DFT results

Q: What does rev-vdW-DF2 give for the reaction Ti(CH3)2Cp2* → Ti(CH3)2(Cp)* + (Cp)* on Si/Ti-terminated C54-TiSi2(131) (axes a < b < c) (remark: this method puts whole depositions too far uphill)?
A: The ΔE_rxn (species adsorbed separately) is -2.27 eV.